| Crystal | Space group | Functional | Length of lattice vector a [Å] | Lattice parameter c [Å] | Calculated density [g cm⁻³] | Mean nearest-neighbor separation [Å] | Smallest interatomic separation [Å] |
|---|---|---|---|---|---|---|---|
| BeCdHgSe₃ | P3m1, No. 156 | r²SCAN | 4.087 | 10.35 | 6.204 | 2.438 | 2.189 |